We ran MS1 on a Cd-on-Sn substitution (CdSn) (6-fold site) in trigonal Sn₇Nb₁₀ in P3̄1m (1/14 substitution) and found that its near-Fermi-level density of states (DOS, window half-width ≈ 0.4 eV) is 0.563 states/eV per atom.

We ran hybrid DFT (HSE06) on a neutral Al vacancy in YPd3Al2 in P63/mmc (36-atom cell, from the pure elements) (remark: doubtful: it includes the strain energy of another functional's geometry) and found that its E_form is 2.44 eV.

When a Co-on-Ni substitution (CoNi) in rhombohedral NiInO₃ in R3c (1/8 substitution) is calculated with hybrid DFT (HSE06), the calculated maximum bandgap in the neighbourhood of the Fermi energy is 0.290 eV, the calculated ε(lowest unoccupied) − ε(highest occupied) is 0.000 eV and the maximum site-projected spin moment is 1.397 Bohr magnetons.

We ran DFT (LDA) on a Se-on-Sb substitution (SeSb) in tetragonal Al₄InPSb₄ in I4̄ (1/12 substitution) (remark: doubtful: the result may owe much to the strain of another method's geometry) and found that its calculated maximum bandgap in the neighbourhood of the Fermi energy is 0.975 eV and its calculated ε(lowest unoccupied) − ε(highest occupied) is 0.000 eV.

When the (001) surface of Zr6NbRh5 in Immm (13.7 Å film) is calculated with hybrid DFT (HSE06) (remark: doubtful: it includes the strain energy of another functional's geometry), the E_surf is 1.59 J m⁻².

When FeZn2 in Cmcm is calculated with hybrid DFT (HSE06), the magnetization M is 0.89 μ_B/atom.

We ran HSE06+D3 on a sheet of CaOBr in C2/m (1 layer) and found that its calculated energy band gap is 4.83 eV.

We ran DFT (PBEsol) on Cd2HgSSe2 in Cmc21 and found that its calculated energy band gap is 0.19 eV.

We ran r²SCAN+SOC on an In-on-Mg substitution (InMg) (site 2 of 4) in monoclinic Ag₄Mg₇Ca₃ in C2/m (1/21 substitution) (remark: doubtful: it includes the strain energy of another functional's geometry) and found that its energy of substitution is -0.50 eV.

When a H-on-O substitution (HO) in bunsenite (NiO) (1/16 substitution) is calculated with DFT (r2SCAN) (remark: not the ground state), the cell spin magnetic moment is 31 Bohr magnetons and the maximum site-projected spin moment is 1.695 Bohr magnetons.

We ran DFT (r2SCAN) on hexagonal CuYSi in P6₃/mmc and found that its formation energy from the elements is -0.75 eV/atom.

When monoclinic NiC₄N₂H₈O₄ in C2/m is calculated with PBE0, the calculated maximum bandgap in the neighbourhood of the Fermi energy is 4.243 eV, the calculated ε(lowest unoccupied) − ε(highest occupied) is 4.243 eV and the maximum site-projected spin moment is 1.737 Bohr magnetons.

When monoclinic AlIn₄P₂Sb₃ in Cm is calculated with EV93, the mh* (harmonic average over directions) is 0.306 m_e.

We ran DFT (r2SCAN) on the (1 0 1) facet of tetragonal ZnCu₂Br₄ in I4̄2m (14.9-Å-thick slab) and found that its E_vac − E_VBM is 5.57 eV.

We ran hybrid DFT (HSE06) on triclinic Al₉CuNiPt₄ in P1 and found that its near-Fermi-level density of states (DOS, window half-width ≈ 0.4 eV) is 0.373 states/eV per atom.

We ran rVV10 on a sheet of TaMo2S6 in Cm (1 layer) and found that its cleavage energy Ecl is 0.49 J m⁻².